Calculated properties

Q: What does MACE-MPA-0+D3(BJ) (machine-learned potential) give for a free-standing 2D crystal of Sn₂CO₂ (in-plane εxx = εyy = +6%)?
A: The strain energy per atom is 43.88 meV atom⁻¹ and the average in-plane stress (tensile positive) is 4.390 N/m.

Q: What does HSE03 give for orthorhombic TiPbO₂S (space group Amm2) (at p = 12 GPa)?
A: The theoretical bandgap is 1.15 eV.

Q: What does GGA-PBE give for orthorhombic PdB (space group Pnma) (same cell size and shape as CoB)?
A: The average DOS within approximately ±0.2 eV of the Fermi level is 0.225 states/eV per atom.

Q: What does RPBE give for zinc-blende aluminum arsenide (space group F4̄3m) (+1.5% strain along [111], no Poisson relaxation)?
A: The me* is 0.33 m₀.
Experiment gives unstrained AlAs (F-43m) an electron mass of 0.71 m_e (density-of-states, X minimum).

Task: estimate the GGA-PBEsol result for In3GaN2As2 (space group P-4m2) (+1% biaxial strain in the (100) plane).
Answer: length of lattice vector c 22.18 Å, D_calc 6.149 g cm⁻³, mean nearest-neighbour (NN) spacing 2.271 Å, shortest N–X distance (X in the first shell) 2.102 Å, distance from N to its farthest first-shell neighbor 2.232 Å and strain along the (100) plane normal -1.412 %

Task: estimate the DFT-LDA result for rhombohedral germanium monotelluride ((0001) plane strained biaxially by -0.8%) (remark: without LO-TO splitting).
Answer: highest-frequency Γ mode without LO–TO splitting 140 cm⁻¹
In experiments on unstrained GeTe (rhombohedral, R3m), the highest zone-centre phonon is 122 cm⁻¹ (A1 mode, Raman).

Q: What does GGA-PBE give for Nb2CrFeCo8 (space group P63mc)?
A: The E_form is -0.01 eV/atom.

Q: What does GGA-PBEsol give for trigonal Co₃Ru₂Nb (space group P3m1)?
A: The net magnetization is 0.52 Bohr magnetons per atom.

Q: What does GGA-PBE give for LiMg6AlO8 (space group P4/mmm)?
A: The E_form is -2.68 eV/atom.

Q: What does GGA-PBE give for tetragonal FeMn₂CSn (space group P4/mmm)?
A: The average DOS within approximately ±0.2 eV of the Fermi level is 0.889 states/eV per atom, the DOS spin polarization near EF is -12.18 % and the highest spin magnetic moment among all atomic sites is 1.295 Bohr magnetons.

Q: What does GGA-PBEsol give for orthorhombic Zn₃Ca₂O₅ (space group Immm) (at p = 8 GPa)?
A: The cell volume per atom is 11.1 Å^3/atom.

Task: estimate the GGA-PBE result for trigonal GaInSb₂ (space group P3m1) (+1.5% uniaxial deformation along [11̄00]) (remark: without LO-TO splitting).
Answer: highest-frequency Γ mode without LO–TO splitting 193 cm⁻¹

Q: What does MEAM (force field) give for awaruite (Ni₃Fe)?
A: The lowest zone-centre optic mode frequency (negative when imaginary) is 207.6 cm⁻¹.

Q: What does PET-OMAD-S (machine-learned potential) give for FeB-type titanium monoboride (under biaxial strain of +1.6% in the (001) plane, other dimensions fixed)?
A: The strain energy per atom is 7.989 meV atom⁻¹ and the mean biaxial stress (tension positive) is 7.448 GPa.

Q: What does PET-OMat-S (machine-learned potential) give for rhombohedral TiOF (titanium(III) oxyfluoride) (space group R3̄m) ((0001) plane strained biaxially by +1%)?
A: The strain energy per atom is 0.639 meV atom⁻¹ and the mean biaxial stress (tension positive) is 1.186 GPa.

Q: What does HSE06@PBE give for monoclinic SnGeSiN₄ (space group Pm) (+5.4% [010]/[001] shear strain)?
A: The theoretical bandgap is 2.81 eV.

Task: estimate the GGA-PBE result for hexagonal TaGe (space group P6₃/mmc) (remark: doubtful).
Answer: average DOS within approximately ±0.2 eV of the Fermi level 0.505 states/eV per atom

Q: What does GGA-PBEsol give for B1 terbium arsenide (+1% uniaxial deformation along [110])?
A: The theoretical bandgap is 0.00 eV.

Task: estimate the GGA-PBE result for cubic MnCuK₂F₆ (space group Fm3̄m).
Answer: average DOS within approximately ±0.2 eV of the Fermi level 0.171 states/eV per atom, DOS spin polarization near EF 100 % and highest spin magnetic moment among all atomic sites 4.049 Bohr magnetons

Q: What does HSE06@PBE give for tetragonal Bi₂O₂Se (bismuth oxyselenide) (space group I4/mmm)?
A: The theoretical bandgap is 1.22 eV.

Q: What does GW (G0W0 from LDA) give for rock-salt thallous bromide (space group Fm3̄m) (+2.4% strain along [001], no Poisson relaxation)?
A: The theoretical bandgap is 3.25 eV.
In the lab, unstrained TlBr (CsCl type, Pm-3m) shows a band gap of 2.68 eV.

Task: estimate the optB88-vdW result for hexagonal chromium disilicide (+2.4% strain along [0001], no Poisson relaxation).
Answer: hole conductivity effective mass (directional harmonic mean) 1.178 m₀
Experimentally, unstrained CrSi2 (C40, P6222) has a hole mass of 3.2 m_e (density-of-states).

Task: estimate the GGA-PBEsol result for Co3NiGe4 (space group R3) (-1.6% biaxial strain in the (0001) plane).
Answer: strain along the (0001) plane normal 1.369 %

Task: estimate the GGA-PBEsol result for In7AlAs3Sb5 (space group P3m1).
Answer: cell volume per atom 31.5 Å^3/atom